Simulation summary

According to transition-state theory on ωB97M-V//r²SCAN+rVV10, HfCl4 adsorbed on a full inhibitor layer of (dimethylamino)trimethylsilane (bound by SiMe3(NMe2) + H* → SiC3H9* + C2H7N; 3.1 per nm²) on hydroxylated monoclinic HfO2(-111), with 2.3 terminal OH and 2.3 bridging OH per nm² (1.31 nm² cell, gas at 10 Pa) (remark: not checked against measurements; with estimated vibrations) has a log10 θ_eq of the intact molecule at 250 °C, neglecting reactions of -9.6.

At the transition-state theory on optB88-vdW//r²SCAN+rVV10 level, tetrakis(dimethylamido)hafnium adsorbed on a full inhibitor layer of CF3C2H4SH (bound by CF3C2H4SH → C3H4SF3* + ½ H2; 6.1 per nm²) on clean (110) surface of tungsten (at a gas pressure of 10 Pa, in a 1.48 nm² simulation cell) (remark: not checked against measurements; with estimated vibrations) shows a log10 θ_eq of the intact molecule at 250 °C, neglecting reactions of -8.1.

At the transition-state theory on HSE06-D3(BJ)//r²SCAN+rVV10 level, bis(ethylcyclopentadienyl)ruthenium adsorbed on a full inhibitor layer of phenylphosphonic acid (bound by PhPO3H2 + OH* → PC6H6O3* + H2O; 3.4 per nm²), less one molecule per cell, on amorphous SiO2 with 4.1 OH per nm² (1.45 nm² cell, gas at 10 Pa) (remark: not checked against measurements; one patch of a glass that a learned potential made; the slab has a lower form; with estimated vibrations) shows a log10 θ_eq of the intact molecule at 250 °C, neglecting reactions of -7.3.

At the transition-state theory on optB88-vdW//r²SCAN+rVV10 level, tricarbonyl(trimethylenemethane)ruthenium adsorbed on a full inhibitor layer of p-toluidine (bound by toluidine → C7H8N* + ½ H2; 5.6 per nm²) on clean TiN(100) surface (at a gas pressure of 10 Pa, in a 1.78 nm² simulation cell) (remark: not checked against measurements; its electronic state is in doubt; with estimated vibrations) shows a log10 θ_eq of the intact molecule at 250 °C, neglecting reactions of -9.9.